crystal & space group & case & functional & result \\
\hline
cubic ScPtCuIn & F-43m & - & MACE-MPA-0 (machine-learned potential) & formation energy -0.65 eV per atom \\
Rb2LaBiS4 & P2/m & - & GGA-PBEsol & hole conductivity effective mass (directional harmonic mean) 0.647 m0; G_Hill 22.91 GPa; E_VRH 57.97 GPa; maximum zone-centre vibrational frequency of the computational cell 253.0 cm⁻¹; VRH Poisson's ratio 0.265; longitudinal acoustic velocity (polycrystalline average) 3.925 km/s \\
AgHg2InS4 & I-42m & +1% uniaxial strain along [001] & LDA & lowest zone-center optical phonon frequency (negative if imaginary) 21.21 cm⁻¹ \\
AgCu2SbTe4 & I-42m & at 6 GPa & PET-OMat-S (machine-learned potential) & volume per atom 27.3 Å^3/atom \\